r2SCAN+rVV10 predicts that an orthorhombic Ca2SrBaS4(001) slab (space group Imma, no. 74) (S-terminated, with SrCa beneath, from the bulk band edges) has an ionization energy of 5.04 eV. DFT-r2SCAN predicts that a rhombohedral MoSc6O12(11-20) slab (space group R-3, no. 148) (Sc-terminated, with O, O, Sc and O beneath, from the bulk band edges) has an ionization energy of 5.25 eV. DFT-HSE06 predicts that an orthorhombic NiNd2BaO5(011) slab (space group Immm, no. 71) (terminated by half a layer of Ba, with O beneath, from the bulk band edges) (remark: 4f levels left out) has an ionization energy of 3.66 eV. r2SCAN+rVV10 gives the (012) surface of Sb8Se9S3 (space group P-1) (ending in SeS over 4 Sb, from the bulk band edges) an ionization energy of 5.40 eV.